{"compound": "cotunnite (lead chloride)", "space_group": "Pnma", "system": "gap: G0W0", "method": "the Bethe-Salpeter equation (on r2SCAN's bands, from G0W0's gap)", "calculated E_opt (lowest bright exciton, QP gap from G0W0) [eV]": 5.33}